crystal; symmetry; case; method; remark; electron affinity [eV]
rhombohedral MgZnO2(11-20); R3m, no. 160; 4.9 Å thick; PBEsol+D3; -; 3.30
SnPtSe4; -; sheet; HSE; doubtful: this k-mesh is coarse for a metal; 4.49
orthorhombic gallium niobate(010); Cmmm, no. 65; 6.7 Å thick; GGA-PBEsol; -; 4.39
orthorhombic zinc metatitanate(010); Pna21, no. 33; 10.2 Å thick; PBE+U; -; 3.66